Simulation summary

Calculations on a two-dimensional structure of Ta<sub>2</sub>Te<sub>3</sub> with DFT (PBEsol) (remark: doubtful) yield a near-Fermi-level density of states (DOS, window half-width ≈ 0.4 eV) of 0.384 states/eV per atom.
Calculations on the NiY<sub>2</sub>BaO<sub>5</sub>(100) surface (Immm, orthorhombic) (7.5 Å thick) with r2SCAN+rVV10 (remark: not the ground state) yield an electron affinity χ of 1.98 eV.
Calculations on an aluminum dopant on a tin site (site 2 of 2) in SnF<sub>3</sub> (Fm-3m, cubic) (substituted fraction x = 1/8) with DFT (PBEsol) yield an energy of substitution of -2.35 eV.
With MS0, we obtain for Ge_Al (next to 8 Al and 4 W) in tetragonal Ti2WAgAl8 (P4mm) (substituted fraction x = 1/16) (remark: doubtful: a missing or small moment may come from starting with too little spin, or none) a net μ<sub>spin</sub> per cell of 0.002 μB and a highest spin moment of any atom of 0.001 μB.
Calculations on a neutral Hf interstitial in RaHfS3 (Pm) (30-atom cell) with DFT (PBEsol) yield a maximum displacement of a host atom from its unrelaxed position of 0.837 Å.
Calculations on a two-dimensional structure of ScSe<sub>2</sub> (P-1, triclinic) (layer count 3) with HISS+SOC yield a computed minimum direct band gap of 2.982 eV and a directional harmonic mean hole mass ⟨1/m<sub>h</sub>*⟩⁻¹ of 1.238 m_e.
With DFT (r2SCAN), we obtain for neutral hydrogen at an interstitial site in Ru<sub>5</sub>Si<sub>3</sub> (P6<sub>3</sub>/mcm, hexagonal) (32-atom supercell) a near-Fermi-level density of states (DOS, window half-width ≈ 0.4 eV) of 0.653 states/eV per atom.
With r2SCAN+D3(BJ), we obtain for a two-dimensional structure of Ti<sub>2</sub>TeSe<sub>6</sub> a VBM depth below vacuum of 5.60 eV.
Calculations on BiAu<sub>2</sub>Y<sub>2</sub> (P4/mbm, tetragonal) with HSE12 yield a near-Fermi-level density of states (DOS, window half-width ≈ 0.2 eV) of 0.402 states/eV per atom.
Calculations on the ZnCdMgTe<sub>3</sub>(010) surface (Imm2, orthorhombic) (6.7 Å thick) with DFT-LDA yield a VBM depth below vacuum of 5.51 eV.
Calculations on the InCsBr<sub>3</sub>(010) surface (P-1, triclinic) (15.0 Å thick) with DFT (PBEsol) yield a surface energy per unit area of 0.11 J m⁻².
Calculations on IrCo2Pt (P4/nmm) with hybrid DFT (HSE06) (remark: doubtful: the result may owe much to the strain of another method's geometry) yield a highest spin moment of any atom of 2.276 μB.
Calculations on Fe<sub>2</sub>CrVTa<sub>4</sub> (P4/mmm, tetragonal) with DFT (r2SCAN) yield a mass per unit volume of 13.27 g/cm³, a mean distance to the closest neighbouring atom of 2.667 Å, a lattice constant a of 6.164 Å, a c of 6.183 Å, an average distance between Cr and its 8 nearest neighbours of 2.671 Å and an average distance between V and its 8 nearest neighbours of 2.682 Å.
With TM, we obtain for ordered HgSi<sub>0.5</sub>Ge<sub>0.5</sub>O<sub>3</sub> (R-3, rhombohedral) an effective mass of electrons of 0.16 m_e.
With BEEF-vdW, we obtain for the (100) surface of PrRuGe (P4/nmm) (4.2 Å film) (remark: doubtful: it includes the strain energy of another functional's geometry) a surface energy per unit area of 1.21 J m⁻².
Calculations on ZnPtHfMg (F-43m, cubic) with DFT (PBEsol) yield a cell volume per atom of 16.6 A^3/atom.